Compound	Case	Method	Remark	Result
Al(N(CH3)2)3 adsorbed on Al-terminated RuAl(100) precovered with 22.3 Ru per nm²	1.61 nm² cell	rev-vdW-DF2	this method missed its lab check on clean surfaces; the program warned about an electronic state; the search may have missed a lower arrangement of the layer	binding energy to the surface (negative if bound) -4.54 eV; adsorption energy relative to that on the clean surface (positive = destabilized) -1.58 eV
SiHCl3* → SiHCl2* + Cl* on the Si-terminated Mo3Si(110) surface with 3.0 CO/nm² preadsorbed	slab area 1.35 × 10⁻¹⁴ cm² per cell	RPBE//rev-vdW-DF2	not checked against measurements	reaction energy relative to isolated adsorbed species, without coadsorbate interactions -0.70 eV